DFT results

Ga3Al2P2Sb3 (Cm), (010) surface, 6.2 Å film | PBEsol+D3(BJ) | ionization potential: 4.9 eV
TaSbO<sub>5</sub> (Pmc2<sub>1</sub>, orthorhombic) | DFT-PBEsol | hole mass (harmonic mean over directions): 2.000 m_e | shear modulus (Hill average): 68.47 GPa | Young's modulus (Hill average): 181.8 GPa | highest zone-centre vibration of the computed cell: 984.3 cm⁻¹ | Poisson's ratio (Hill average): 0.328 | longitudinal speed of sound in a polycrystal: 6.366 km/s
Y2VAsO8 (I-4m2), (100) surface, 3.5 Å film | DFT-HSE06 | calculated band gap: 5.3 eV
RbAgF<sub>2</sub> (R-3m, rhombohedral), (10-10) face, film 11.8 angstroms in thickness | DFT-HSE06 | calculated smallest direct gap: 2.294 eV
GdV<sub>4</sub>Mn<sub>3</sub>O<sub>12</sub> (Im-3, cubic), neutral Mn monovacancy (v<sub>Mn</sub>), calculated in a cell of 40 atoms | PBEsol+DMFT | largest lasting moment of a d shell in the paramagnet: 3.976 μB | largest instantaneous moment of a d shell: 4.045 μB
Sc<sub>2</sub>O (P-3m1, trigonal), (11-20) face, film 8.0 angstroms in thickness | vdW-DF3-opt1 | work function: 3.3 eV
Sc<sub>3</sub>SiSe<sub>2</sub> (C2/c, monoclinic), (010) face, film 17.2 angstroms in thickness | DFT-PBEsol | calculated band gap: 0.0 eV
HfPdNiAl (P6<sub>3</sub>mc, hexagonal), (10-10) face, film 10.8 angstroms in thickness | DFT-r2SCAN | mean distance to the nearest neighbour: 2.502 Å | distance between the film's outermost nuclei: 9.552 Å | shortest distance between two atoms: 2.367 Å
FrTl<sub>2</sub>Cl<sub>3</sub> (I4/mmm, tetragonal), (100) face, film 4.7 angstroms in thickness | DFT-PBEsol | ionization potential: 5.4 eV
TaSi<sub>3</sub>Ge<sub>4</sub> (P-43m, cubic) | BEEF-vdW | energy of formation: 0.4 eV per atom
MgSc<sub>2</sub>ZrO (P4/mmm, tetragonal), neutral Zr monovacancy (V<sub>Zr</sub>), 40-site supercell, all Δμ = 0 relative to the elemental phases | DFT-PBEsol | defect formation energy: 1.6 eV
iron monosilicide, (110)-oriented film, about 14 Å thick, with manganese in place of the outermost iron | PBEsol+SOC | work function: 4.9 eV
Sc<sub>5</sub>PdGa<sub>4</sub> (P4/mmm, tetragonal), (110) face, film 4.7 angstroms in thickness | DFT-PBEsol | calculated band gap: 0.0 eV
Zr<sub>3</sub>CoBi (P2<sub>1</sub>/m, monoclinic), (010) face, film 7.9 angstroms in thickness | DFT-r2SCAN | surface energy: 1.6 J/m²
Pt2NiAl3 (P-4m2), Pd substituting for Pt, 1 in 8 | DFT-r2SCAN | density of states within about 0.4 eV of the Fermi level: 0.474 states/eV per atom
ordered Ta<sub>0.6</sub>Nb<sub>0.4</sub>N (P-6m2, hexagonal) | r2SCAN-L | density of states within about 0.4 eV of the Fermi level: 0.091 states/eV per atom
AgIn<sub>5</sub> (Cmmm, orthorhombic), (010) face, film 19.6 angstroms in thickness | MACE-MPA-0 (machine-learned potential) | surface energy: 0.3 J/m²
Bi<sub>3</sub>Te<sub>2</sub>Se<sub>2</sub> (C2/m, monoclinic) | r2SCAN+D4 | calculated band gap: 0.0 eV
RuIr2Co (I4/mmm), (100) surface, 3.7 Å film | DFT-HSE06 (remark: doubtful: it includes the strain energy of another functional's geometry) | surface energy: 2.8 J/m²
In2Al2PSb3 (P-4m2), neutral P vacancy, 32-atom cell, from the pure elements | DFT-PBEsol | defect formation energy: 2.2 eV
LiNbO3-type zinc metatitanate (R3c, rhombohedral), Ir substituting for Zn (Ir<sub>Zn</sub>), 1 of 8 replaced | MACE-MPA-0 (machine-learned potential) | substitution energy: 3.3 eV
Ti<sub>2</sub>CoNiSi<sub>2</sub> (Pmc2<sub>1</sub>, orthorhombic), neutral Ni-on-Ti antisite (Ni<sub>Ti</sub>) (next to 4 Co, 2 Ni and 5 Si), 24-site supercell, all Δμ = 0 relative to the elemental phases | DFT-r2SCAN | defect formation energy: 1.9 eV
In<sub>2</sub>B<sub>2</sub>PAs<sub>3</sub> (Cm, monoclinic) | PET-OMat-S (machine-learned potential) | shear modulus (Hill average): 38.80 GPa | Young's modulus (Hill average): 99.56 GPa | Poisson's ratio (Hill average): 0.283 | Vickers hardness (empirical estimate): 5.859 GPa | longitudinal speed of sound in a polycrystal: 4.947 km/s | transverse speed of sound in a polycrystal: 2.722 km/s
BaCu<sub>2</sub>In (P6<sub>3</sub>/mmc, hexagonal) | MACE-MPA-0 (machine-learned potential) | lowest optical phonon at the zone centre (negative if imaginary): 36.55 cm⁻¹
Ti<sub>3</sub>RuPd<sub>4</sub> (P4/mmm, tetragonal), neutral Ti-on-Ru antisite (Ti<sub>Ru</sub>), 32-site supercell, all Δμ = 0 relative to the elemental phases | MACE-MPA-0 (machine-learned potential) | defect formation energy: 1.0 eV
niobium monoselenide (P-6m2, hexagonal) | DFT-r2SCAN | elastic constant C33: 318.4 GPa | elastic constant C44: 106.6 GPa | Poisson's ratio (Hill average): 0.268 | longitudinal speed of sound in a polycrystal: 5.851 km/s | transverse speed of sound in a polycrystal: 3.293 km/s | elastic Debye temperature: 417.5 K
PdPtAuZn (I4/mmm, tetragonal) | vdW-DF2 | density of states within about 0.4 eV of the Fermi level: 0.325 states/eV per atom
KNaS (Pnma, orthorhombic), Br substituting for S (Br<sub>S</sub>), 1 of 8 replaced | SOGGA | substitution energy: 0.8 eV
Nb<sub>5</sub>WC<sub>2</sub>N<sub>4</sub> (P3m1, trigonal), neutral C monovacancy (V<sub>C</sub>) (next to 6 Nb), calculated in a cell of 48 atoms | DFT-r2SCAN | mean outward shift of the defect site's first shell of neighbours: 0.032 Å | largest shift of a host atom: 0.036 Å
Mo2AlN (P63/mmc) | DFT (LDA) | density of states within about 0.4 eV of the Fermi level: 0.691 states/eV per atom
MgYAg<sub>6</sub> (C2/m, monoclinic), neutral Y monovacancy (V<sub>Y</sub>), calculated in a cell of 32 atoms | DFT-PBEsol | density of states within about 0.4 eV of the Fermi level: 0.395 states/eV per atom
Pd<sub>3</sub>AuSn<sub>2</sub>Sb<sub>6</sub> (R-3, rhombohedral), Ag substituting for Pd (Ag<sub>Pd</sub>), 1 of 6 replaced | BLYP (remark: doubtful: it includes the strain energy of another functional's geometry) | substitution energy: 1.2 eV